Calculated properties

At the DFT-r2SCAN level, an Al atom occupying a C lattice site in 4H-SiC (4H, h-site C, charge +3, 2 unpaired electrons, Al off-site, interstitial-plus-vacancy-like) shows a distance of the aluminum atom from its nominal lattice position of 1.47 Å.